First-principles data

According to ωB97M-V without VV10//ωB97X-D3(BJ), gaseous YCl2I (name: dichloroiodoyttrium) has a dipole moment of 0.05 D.
At the PBE0-D3(BJ) level, gaseous GeCl3 shows a dipole moment of 1.15 D, a HOMO energy of -7.64 eV, a theoretical HOMO-LUMO gap of 2.95 eV, a zero-point energy of 9.8 kJ/mol, a standard entropy at 298 K of 336 J/(mol K) and a harmonic wavenumber of the strongest infrared band of 418 cm-1.